DFT results

## Fe3Ni3C2 [C2]
PET-OMat-S (machine-learned potential) results
remark: without LO-TO splitting
top optical phonon: 635 cm⁻¹